lanthanum oxysulfate in C2/c, #15, lithium in an interstitial position (Liᵢ), under the most favorable growth conditions for the defect
functional: r²SCAN with HSE06 band edges
remark: further charges may be stable
formation energy with Fermi level in mid gap: 1.83 eV

Ba₂HfSe₂S₂ in I4/mmm, #139, hafnium vacancy defect (VHf), under the most favorable growth conditions for the defect
functional: r²SCAN+rVV10 with HSE06 band edges
remark: further charges may be stable
formation energy with Fermi level in mid gap: 2.16 eV